Computed values

HSE06+D3 gives CuBSe$_2$ (space group P2$_1$/c) an enthalpy of formation of -0.1 eV/atom.
DFT-r2SCAN predicts that BeTe (space group P6$_3$mc) has an enthalpy of formation of -0.5 eV/atom.
DFT-r2SCAN predicts that Nb2Mo2O11 (space group P21212) has an enthalpy of formation of -2.4 eV/atom.
DFT-r2SCAN predicts that Ca$_5$Ir$_2$ICl (space group I4/mcm) has an enthalpy of formation of -1.0 eV/atom.
DFT-r2SCAN predicts that Sc$_{15}$Ga$_5$Sn$_4$ (space group Cmcm) has an enthalpy of formation of -0.7 eV/atom.
DFT-r2SCAN gives ScPd2Cd (space group Fm-3m) an enthalpy of formation of -0.8 eV/atom.
DFT-PBEsol predicts that Pt$_9$Al (space group P-62m) has an enthalpy of formation of -0.3 eV/atom.
DFT-r2SCAN predicts that CaHf$_2$N$_3$ (space group Immm) has an enthalpy of formation of -1.8 eV/atom.